Simulation summary

dissociative ionization of gas-phase BBr<sub>2</sub>(SH) by electron impact to give BBr(SH)⁺ + Br + 2e⁻ | B2GP-PLYP-D3(BJ)//ωB97X-D3(BJ) (remark: not checked against measurements) | thermochemical threshold energy at 0 K: 11.25 eV
gas-phase dissociative electron attachment e⁻ + SiHEt3 → SiHEt2 + C2H5⁻ | PBE0-D3(BJ)//ωB97X-D3(BJ) (remark: not checked against measurements) | thermochemical threshold energy at 0 K: 3.92 eV
gas-phase dissociative electron attachment e⁻ + Ge(OH)(Me-amd) → Ge(OH) + Me-amd⁻, Me-amd: N,N'-dimethylacetamidinato | ωB97M-V//ωB97X-D3(BJ) (remark: not checked against measurements) | thermochemical threshold energy at 0 K: 1.95 eV
the gas-phase ion-pair formation e⁻ + tBuOH → tBu⁺ + OH⁻ + e⁻, parent molecule: tert-butanol | ωB97M-V//ωB97X-D3(BJ) (remark: not checked against measurements) | thermochemical threshold energy at 0 K: 8.94 eV
gas-phase dissociative electron attachment e⁻ + RhCp → Rh + Cp⁻ | ωB97M-V//ωB97X-D3(BJ) (remark: not checked against measurements; a ground state's spin is unsure; an atom's spin-orbit lowering may be too small) | thermochemical threshold energy at 0 K: 1.51 eV
gas-phase dissociative ionization e⁻ + GeMe3(NCO) → GeMe3⁺ + NCO + 2 e⁻ | r²SCAN-D4//ωB97X-D3(BJ) (remark: not checked against measurements) | thermochemical threshold energy at 0 K: 10.73 eV
the gas-phase dissociative electron attachment e⁻ + TaHCl2 → TaCl2 + H⁻ | ωB97M-V//ωB97X-D3(BJ) (remark: not checked against measurements; a ground state's spin is unsure) | thermochemical threshold energy at 0 K: 2.39 eV
gas-phase dissociative ionization e⁻ + V(NEtMe)4 → V(NEtMe)3 + NEtMe⁺ (rearranged) + 2 e⁻ | B2GP-PLYP-D3(BJ)//ωB97X-D3(BJ) (remark: not checked against measurements) | thermochemical threshold energy at 0 K: 8.44 eV